First-principles data

HISS gives the (100) face of Ba4SbTe2Br [I4/mmm] (d_slab = 6.9 Å) (remark: doubtful: it includes the strain energy of another functional's geometry) a specific surface energy of 0.3 J/m^2.
DFT-PBEsol gives the (110) surface of Mn5Fe2Ni3 [Cmmm] (9.3 Å film) (remark: doubtful) a specific surface energy of 2.6 J/m^2.
DFT (r2SCAN) gives the (110) face of ordered NiGa0.8Al0.2 [P4/mmm] (d_slab = 8.2 Å) a specific surface energy of 1.3 J/m^2.
TM predicts that the (010) face of NbWPd2Si2 [P21/m] (d_slab = 3.7 Å) (remark: doubtful: it includes the strain energy of another functional's geometry) has a specific surface energy of 2.5 J/m^2.
PET-MAD-S 1.6 (machine-learned potential) gives the (100) face of Ge9C [Imm2] (d_slab = 5.8 Å) a specific surface energy of 1.1 J/m^2.
DFT-PBEsol predicts that the (010) face of Co4Ni [Immm] (d_slab = 5.2 Å) has a specific surface energy of 3.0 J/m^2.
SevenNet-l3i5 (machine-learned potential) gives the (010) surface of BeGeN2 [Pna21] (14.8 Å film) a specific surface energy of 2.0 J/m^2.
rVV10 gives the (0001) surface of U2N3 [P-3m1] (17.0 Å film) a specific surface energy of 1.4 J/m^2.
DFT (r2SCAN) gives the (100) face of SrPdAl3 [I4mm] (d_slab = 8.7 Å) a specific surface energy of 1.1 J/m^2.
DFT (LDA) predicts that the (10-10) face of HfCoAl [P-62m] (d_slab = 17.7 Å) (remark: doubtful: it includes the strain energy of another functional's geometry) has a specific surface energy of 2.7 J/m^2.
DFT (LDA) predicts that the (11-20) face of Fe7Co [P-6m2] (d_slab = 3.6 Å) (remark: doubtful: it includes the strain energy of another functional's geometry) has a specific surface energy of 4.5 J/m^2.
MACE-MPA-0 (machine-learned potential) predicts that the (100) surface of CrPd2Au6 [C2/m] (11.5 Å film) (remark: not the ground state) has a specific surface energy of 0.9 J/m^2.
r²SCAN+D3(BJ)-ATM gives the (010) surface of SrCa5S6 [C2/m] (12.1 Å film) a specific surface energy of 1.2 J/m^2.
DFT-PBEsol predicts that the (001) face of AgFeO2 [C2/c] (d_slab = 7.4 Å) has a specific surface energy of 0.6 J/m^2.
hybrid DFT (HSE06) gives the (010) face of K2HgTe2 [C2/m] (d_slab = 10.6 Å) (remark: doubtful: it includes the strain energy of another functional's geometry) a specific surface energy of 0.1 J/m^2.
HISS predicts that the (110) face of Ti2Rh [I4/mmm] (d_slab = 4.3 Å) (remark: doubtful: it includes the strain energy of another functional's geometry) has a specific surface energy of 2.4 J/m^2.
hybrid DFT (HSE06) predicts that the (110) face of ZrAuGa [Pnma] (d_slab = 6.9 Å) (remark: doubtful: it includes the strain energy of another functional's geometry) has a specific surface energy of 1.8 J/m^2.
DFT (r2SCAN) predicts that the (010) face of Au3Cu2In [Cmmm] (d_slab = 12.9 Å) has a specific surface energy of 0.8 J/m^2.
hybrid DFT (HSE06) gives the (010) face of La3Pt2NiZnSn2 [Amm2] (d_slab = 19.4 Å) (remark: doubtful: it includes the strain energy of another functional's geometry) a specific surface energy of 1.0 J/m^2.
DFT (r2SCAN) predicts that the (11-20) face of Zr2Pd3NiAl2 [P3m1] (d_slab = 8.4 Å) has a specific surface energy of 1.9 J/m^2.
DFT (r2SCAN) predicts that the (001) surface of Ba5Bi2O2 [C2/m] (15.5 Å film) has a specific surface energy of 0.5 J/m^2.
hybrid DFT (HSE06) predicts that the (110) face of InGaAlP3 [Cmc21] (d_slab = 3.9 Å) has a specific surface energy of 0.6 J/m^2.
SevenNet-0 (machine-learned potential) predicts that the (110) face of Ga2V2O7 [C2/m] (d_slab = 14.6 Å) has a specific surface energy of 0.2 J/m^2.
HSEsol predicts that the (110) surface of Mg4Cu5Zn [P4/mmm] (4.4 Å film) (remark: doubtful: it includes the strain energy of another functional's geometry) has a specific surface energy of 1.0 J/m^2.
DFT-PBEsol predicts that the (010) face of Ti3Mo5 [C2/m] (d_slab = 4.5 Å) has a specific surface energy of 2.7 J/m^2.
HISS predicts that the (100) surface of Cd3Zn2Te5 [I-4m2] (8.9 Å film) (remark: doubtful: it includes the strain energy of another functional's geometry) has a specific surface energy of 0.3 J/m^2.
DFT (r2SCAN) predicts that the (100) face of YSc2N3 [Pmmn] (d_slab = 8.1 Å) has a specific surface energy of 2.8 J/m^2.
DFT-PBEsol gives the (001) surface of Mg2Y [I41/amd] (20.6 Å film) a specific surface energy of 1.0 J/m^2.
HISS predicts that the (100) surface of Y2ScGe2 [P4/mbm] (10.9 Å film) (remark: doubtful: it includes the strain energy of another functional's geometry) has a specific surface energy of 1.6 J/m^2.
DFT (LDA) gives the (110) face of TiTaFeCo [F-43m] (d_slab = 8.4 Å) (remark: doubtful: it includes the strain energy of another functional's geometry) a specific surface energy of 2.4 J/m^2.
PET-OMat-S (machine-learned potential) predicts that the (010) face of Cu2InSe2S [Cc] (d_slab = 5.9 Å) has a specific surface energy of 0.4 J/m^2.
DFT (r2SCAN) gives the (101) face of HfTa4Nb5 [P4/mmm] (d_slab = 6.4 Å) a specific surface energy of 2.5 J/m^2.